Simulation summary

vdW-DF3-opt2 gives Ti4SiGe3Te4 [I-42m, no. 121] (remark: doubtful: it relaxed to a cell whose proportions differ from the given one's by over 8%) a mixing enthalpy with respect to P4/nmm TiGeTe and P4/nmm TiSiTe of 3.230 meV per atom.